Q: What does PBEsol+SOC give for CdZn3SeTe3 (Pmm2) (lattice fixed to that of MgZn3SeTe3)?
A: The calculated direct band gap is 0.611 eV.

Task: estimate the hybrid DFT (HSE06) result for B4PAsSb2 (R3m).
Answer: calculated direct band gap 2.003 eV